Calculated properties

Crystal  Space group  Case  Theory  Remark  Result
W (tungsten)  -  (111) surface slab, thickness of about 7 Å, with substitution of the outermost W by Au  DFT (LDA)  -  density of states N(E) averaged over approximately EF ± 0.2 eV 0.918 states/eV per atom
NbWS₂Te₂  Cm  nanosheet, layer count 2  r2SCAN+rVV10  -  density of states N(E) averaged over approximately EF ± 0.2 eV 0.579 states/eV per atom
LuAl₃  P6₃/mmc  (0001) slab, 4.6 Å thick  BLYP  doubtful  density of states N(E) averaged over approximately EF ± 0.2 eV 0.441 states/eV per atom
CuIn4  Ccce  (110) surface, 5.5 Å film  DFT (LDA)  doubtful  density of states N(E) averaged over approximately EF ± 0.2 eV 0.540 states/eV per atom
CrB₄ (chromium tetraboride)  Immm  (110) slab, 9.6 Å thick  BLYP  doubtful  density of states N(E) averaged over approximately EF ± 0.2 eV 0.328 states/eV per atom
LaRu₂P₂  I4/mmm  (101) slab, 3.8 Å thick  DFT-r2SCAN  -  density of states N(E) averaged over approximately EF ± 0.2 eV 1.141 states/eV per atom
Pt₃Te₂  I4/mmm  nanosheet, layer count 2  rev-vdW-DF2  doubtful  density of states N(E) averaged over approximately EF ± 0.2 eV 0.416 states/eV per atom
Ni2AuSn  Fm-3m  -  DFT-PBEsol  -  density of states N(E) averaged over approximately EF ± 0.2 eV 0.522 states/eV per atom; mean carrier speed at the Fermi energy 6.739 10⁵ m/s; Voigt–Reuss–Hill shear modulus 30.63 GPa; Hill-averaged Young's modulus 86.78 GPa; second-order elastic constant C11 181.5 GPa; second-order elastic constant C12 169.3 GPa
LiBeIrCu  F-43m  (110) surface, 3.9 Å film  DFT-r2SCAN  doubtful  density of states N(E) averaged over approximately EF ± 0.2 eV 0.339 states/eV per atom
L10 NiFe  P4/mmm  (101) slab, 6.2 Å thick  revPBE  -  density of states N(E) averaged over approximately EF ± 0.2 eV 0.909 states/eV per atom; spin polarization around the Fermi energy -64.96 %; maximum atom-resolved spin moment 2.829 μ_B
HfWNi₄  C2/m  (100) slab, 7.8 Å thick  DFT-PBEsol  -  density of states N(E) averaged over approximately EF ± 0.2 eV 0.927 states/eV per atom
TiSb₂ (titanium diantimonide)  I4/mcm  (101) slab, 8.8 Å thick  DFT-r2SCAN  -  density of states N(E) averaged over approximately EF ± 0.2 eV 0.613 states/eV per atom